Calculated properties

Calculations on a rhenium dopant on an antimony site in stibnite Sb₂S₃ (Pnma, no. 62) (on the 4c site with 6 S neighbours at a mean 2.84 Å) with DFT-HSE06 (remark: this charge state isn't settled) yield a shortest Re–S bond length, q = -3 of 2.34 Å and an off-center displacement of Re (charge state -3) of 0.12 Å. Calculations on Ba on Hf's site next to a vacancy of O in monoclinic HfO2 (P21/c) (charge -1, spin 1/2, on the O site with 3 Hf at a mean 2.08 Å, about C1 symmetry, nucleus: O with 3 Hf at 2.06 to 2.17 Å, 3.71 Å from the atom with the most spin) with r2SCAN on HSE06 geometries yield a ¹⁷O C_Q of 1.60 MHz and a net unpaired spin inside the atomic Voronoi polyhedron of 0.034 electrons. With PBEsol on HSE06 geometries, we obtain for a silicon dopant on a gallium site complexed with a nitrogen dopant on a phosphorus site in GaP (charge 0, spin 1/2, about Cs symmetry, nucleus: Ga with 1 N at 2.14 Å and 3 P at 2.39 to 2.40 Å, 3.32 Å from the atom with the most spin, mean of 2 alike) (remark: probably depends on the cell's size) a net unpaired spin inside the atomic Voronoi polyhedron of 0.071 electrons. Calculations on an O atom (neighbours Zn at 1.90 Å (which has 4 O), Zn at 1.97 Å (4 O), Zn at 2.00 Å (4 O), Zn at 2.09 Å (5 O); 3.06 Å from the defect) at an O vacancy with one H 4.0 Å away (charge -1; as H on metal; the missing O was bonded to 2 Ga and 2 Zn; the metals nearest to the vacant site are Ga at 1.3 Å, Zn at 1.8 Å, Zn at 2.0 Å, Zn at 3.1 Å and Ga at 3.6 Å) in amorphous In-Ga-Zn-O (In:Ga:Zn = 1:3:6) with LAK on r2SCAN geometries (remark: such values missed their lab check; a learned potential made the glass; metals trap two of the electrons, and in HSE06 such forms are almost never as stable as charge +1; includes a lasting rearrangement of the glass) yield an electric quadrupole coupling constant C_Q of the O-17 nucleus of 1.98 MHz and an asymmetry parameter of the nuclear quadrupole interaction of 0.15.